Computed values

| Crystal | Method | Remark | Result |
|---|---|---|---|
| Pmmn Ag3Sn(100) on Pm-3m MgAu(111) | r²SCAN+rVV10 | - | work of separation per unit area 1.76 J m⁻²; shortest interatomic distance across the interface 2.64 Å; contact potential 0.15 eV |
| F-43m GaSb(110) on Ia-3 Gd2O3(110) | r²SCAN+rVV10 | - | work of separation per unit area 0.57 J m⁻²; shortest interatomic distance across the interface 1.87 Å; potential step due to the interface dipole 1.38 eV |
| cubic Bi$_{4}$Si$_{3}$O$_{12}$(100) covered by WC-type MoP(10$\bar{1}$0) | r²SCAN+rVV10 | this method failed a lab check: work of separation | work of separation per unit area 0.78 J m⁻² |
| wurtz-kesterite Ag$_{2}$ZnSiS$_{4}$(010) covered by β-SiB$_{3}$(110) | r²SCAN+rVV10 | - | work of separation per unit area 1.83 J m⁻²; shortest interatomic distance across the interface 1.89 Å; potential step due to the interface dipole -0.43 eV |